DFT-LDA predicts that Ga substituting for Cd (GaCd) (next to 1 Se and 5 Te) in Cd2SeTe in P4/nmm, #129 (doped with 25% gallium) has a density of states within about 0.4 eV of the Fermi level of 0.213 states/eV per atom.
r2SCAN+rVV10 gives a neutral Fe vacancy (VFe) (next to 4 Fe and 8 Pd) in Fe3Pd5 in Cmmm, #65 (supercell size: 32 atoms, chemical potential limit: Pd-rich) a defect formation energy of 0.97 eV.